Simulation summary

Q: What does LAK ΔSCF on r²SCAN geometries give for an In atom (neighbours O at 2.03, 2.05, 2.07 and 2.13 Å; nearest metal Zn at 3.11 Å; 2.36 Å from the defect) at an O vacancy (charge +2; the missing O was bonded to 2 In and 1 Ga; nearest metals In at 2.4 Å, In at 2.5 Å, Ga at 2.9 Å, Ga at 3.0 Å and Zn at 3.1 Å) in low-density a-InGaZnO$_{4}$ (ρ = 5.53 g/cm³) (remark: not checked against measurements; a learned potential made the glass; without the cell's charged background, about 0.2 eV higher per unit of positive charge)?
A: The XPS chemical shift ΔE$_{b}$ of the In 3d level relative to its mean in the defect-free film is 0.70 eV.

Q: What does CCSD(T)//ωB97X-D3(BJ) give for the gas-phase reaction AlH(CH$_{3}$)$_{2}$ + H$_{2}$O$_{2}$ → Al(CH$_{3}$)$_{2}$(OOH) + H$_{2}$ (remark: the same calculation in ωB97M-V missed its lab check on activation energies)?
A: The enthalpy of activation at 298 K (singlet pathway, from separated reactants) is -19.7 kJ mol⁻¹.

Q: What does harmonic transition-state theory on r²SCAN+rVV10//rev-vdW-DF2 give for the reaction Ti(HN(CH3)2)(NH2)(Cp)* → Ti(NH2)(Cp)* + HN(CH3)2* on N/Ti-terminated TiN(100) (remark: the same calculation in rev-vdW-DF2 missed its lab check on barriers)?
A: The 200 °C forward rate constant, log10(k/s⁻¹) is 11.1, the 300 °C forward rate constant, log10(k/s⁻¹) is 11.6, the 400 °C forward rate constant, log10(k/s⁻¹) is 11.9 and the common logarithm of the rate constant of the back reaction in s⁻¹ per site, at 300 °C and unit coverages is 7.2.

Q: What does HSE06 give for a C dangling bond (backed by three Si) near the interface of SiO2 on the polar faces of 4H-SiC (model 4) (0.8 Å into the 4H-SiC from interface 2, the C face, (000-1), of 4H-SiC against SiO2, total charge 0, reaction: C• + H2 → C-H + H) (remark: one path at one site in one model; this method missed its lab check)?
A: The initial-state energy, E$_{IS}$, with the lone neutral dangling bond and H$_{2}$ in the gas phase as the energy zero is 0.26 eV, the apparent activation energy relative to the separated neutral dangling bond and gas-phase H$_{2}$ is 0.65 eV, the FS energy referenced to the separated reactants, neutral dangling bond and gas-phase H$_{2}$ is 0.29 eV and the ΔE$_{rxn}$ (separated reactants → separated products) is 0.10 eV.

Task: estimate the LDA on r²SCAN+rVV10 geometries result for an unsupported 8-cation-layer (011) slab cleaved from ferroelectric o-ZrO$_{2}$ (Pca21) (polar axis along c, 5 H$_{2}$O adsorbed on each surface per 38 Å² cell) (remark: not checked against measurements; includes the effect of the field from its faces' net charge).
Answer: surface excess energy per unit area relative to the parent crystal and gaseous H$_{2}$O at 0 K, averaged over both sides -1.312 J m⁻² and energy with respect to the bulk monoclinic (P21/c) phase and isolated H$_{2}$O at 0 K -347.2 meV per cation

Task: estimate the binary-encounter-Bethe (BEB) theory on Hartree-Fock orbitals with an ωB97M-V threshold result for gaseous Ga(OiPr) (name: isopropoxogallium) (remark: not checked against measurements).
Answer: maximum total electron-impact ionization cross section 12.4 Å² and electron energy at the ionization cross section maximum 78 eV

Q: What does HSE06-D3//r²SCAN+rVV10 give for HBr adsorbed on Si(100)-(2×1), with one OH and one H on each dimer, and every OH on the same side of the row (coverage 0.85 per nm², intact) (remark: not checked against measurements; at best metastable, as a reacted form is lower in r2SCAN+rVV10)?
A: The adsorption energy, negative when adsorption is favourable is -0.51 eV.

Task: estimate the rev-vdW-DF2 result for CH$_{2}$NH$_{2}$* → CH$_{2}$* + NH$_{2}$* on Mo(321).
Answer: length of the breaking C-N bond in the transition state 2.08 Å, absolute value of the transition-state imaginary frequency, frozen slab 438 cm^-1, Q$_{ads}$^TS (Bader, net) -0.64 e and ZPE(TS) − ZPE(reactant state) -0.11 eV